Simulation summary

| crystal | space group | theory | result |
|---|---|---|---|
| ScAg₂In | P6₃/mmc, No. 194 | r²SCAN | ωp 4.08 eV; √⟨v_F²⟩ 4.51 ×10⁵ m/s; resistivity–mean free path product (ρλ) 14.9 ×10⁻¹⁶ Ω m²; smallest intraband plasma frequency 3.39 eV; maximum plasma energy ħω_p 4.38 eV; electrical resistivity times electron mean free path (ρ·λ) for transport along the best axis 13.6 ×10⁻¹⁶ Ω m² |
| SrIr₂Zn₃ | Cmcm, No. 63 | r²SCAN | C44 64.7 GPa; C55 34.7 GPa; C66 10.2 GPa |